{"formula": "dissociative electron attachment to gas-phase CHCl yielding Cl⁻ and CH", "xc": "ωB97M-V//ωB97X-D3(BJ)", "remark": "not checked against measurements; a ground state's spin is unsure", "Eth (thermochemical, 0 K) [eV]": 0.51}